Simulation summary

Within transition-state theory on PBEsol, a single Rh adatom at an A step (with a square microfacet), with Ta in every second site of its edge, of Rh(111) (remark: the same calculation in r2SCAN+rVV10 missed its lab check on barriers; the added element's arrangement is assumed) is found to have a rate per path of hopping on the terrace (25 °C) of 2.6e+08 s⁻¹, a rate per path of hopping on the terrace (100 °C) of 1.6e+09 s⁻¹, a rate per path of hopping on the terrace (250 °C) of 1.3e+10 s⁻¹ and a rate per path of hopping on the terrace (400 °C) of 4e+10 s⁻¹.
Within transition-state theory on RPBE with r²SCAN+rVV10's prefactor, a single Mo atom adsorbed at a close-packed step of Cu(100) (remark: the same calculation in r2SCAN+rVV10 missed its lab check on barriers; the adatom is metastable, as it's lower once it enters or rearranges the surface) is found to have a rate per path of hopping on the terrace (25 °C) of 54000 s⁻¹, a rate per path of hopping on the terrace (100 °C) of 1.9e+06 s⁻¹, a rate per path of hopping on the terrace (250 °C) of 1.1e+08 s⁻¹ and a rate per path of hopping on the terrace (400 °C) of 1e+09 s⁻¹.
Within transition-state theory on RPBE with r²SCAN+rVV10's prefactor, a single Cu adatom at a close-packed step of Al(100) (remark: the same calculation in r2SCAN+rVV10 missed its lab check on barriers) is found to have a rate per path of hopping on the terrace (25 °C) of 0.053 s⁻¹, a rate per path of hopping on the terrace (100 °C) of 34 s⁻¹, a rate per path of hopping on the terrace (250 °C) of 53000 s⁻¹ and a rate per path of hopping on the terrace (400 °C) of 3.1e+06 s⁻¹.
a single Ru adatom at an A step (with a square microfacet), with In in every third site of its edge, of Ru(0001) was studied in transition-state theory on r²SCAN+rVV10 with PBEsol's prefactor (remark: this method missed its lab check on barriers; the adatom is metastable, as it's lower once it enters or rearranges the surface; the slab's magnetism may be an artefact; the added element's arrangement is assumed), where its rate per path of hopping on the terrace (25 °C) equals 99 s⁻¹, its rate per path of hopping on the terrace (100 °C) equals 13000 s⁻¹, its rate per path of hopping on the terrace (250 °C) equals 3.3e+06 s⁻¹ and its rate per path of hopping on the terrace (400 °C) equals 7.2e+07 s⁻¹.
Within transition-state theory on r²SCAN+rVV10, an isolated Rh adatom at the A step of stepped Ir(111) (square microfacet) (remark: this method missed its lab check on barriers) is found to have a rate per path of hopping on the terrace (25 °C) of 7.5e+08 s⁻¹, a rate per path of hopping on the terrace (100 °C) of 3.9e+09 s⁻¹, a rate per path of hopping on the terrace (250 °C) of 2.5e+10 s⁻¹ and a rate per path of hopping on the terrace (400 °C) of 7.2e+10 s⁻¹.
Within transition-state theory on RPBE with PBEsol's prefactor, one Mo adatom at the triangular-microfaceted B step of the Pt(111) surface (remark: the same calculation in r2SCAN+rVV10 missed its lab check on barriers; the adatom is metastable, as it's lower once it enters or rearranges the surface) is found to have a rate per path of hopping on the terrace (25 °C) of 9.6e+06 s⁻¹, a rate per path of hopping on the terrace (100 °C) of 1.4e+08 s⁻¹, a rate per path of hopping on the terrace (250 °C) of 2.8e+09 s⁻¹ and a rate per path of hopping on the terrace (400 °C) of 1.5e+10 s⁻¹.
Within transition-state theory on r²SCAN+rVV10 with RPBE's prefactor, an isolated Ta adatom at the A step of stepped Co(0001) (square microfacet) (remark: this method missed its lab check on barriers) is found to have a rate per path of hopping on the terrace (25 °C) of 1.1e+08 s⁻¹, a rate per path of hopping on the terrace (100 °C) of 8.1e+08 s⁻¹, a rate per path of hopping on the terrace (250 °C) of 7.6e+09 s⁻¹ and a rate per path of hopping on the terrace (400 °C) of 2.6e+10 s⁻¹.
Within transition-state theory on RPBE with r²SCAN+rVV10's prefactor, a single Mg adatom at a close-packed step of Mo(110) (remark: the same calculation in r2SCAN+rVV10 missed its lab check on barriers) is found to have a rate per path of hopping on the terrace (25 °C) of 2.9e+09 s⁻¹, a rate per path of hopping on the terrace (100 °C) of 1.1e+10 s⁻¹, a rate per path of hopping on the terrace (250 °C) of 5.6e+10 s⁻¹ and a rate per path of hopping on the terrace (400 °C) of 1.3e+11 s⁻¹.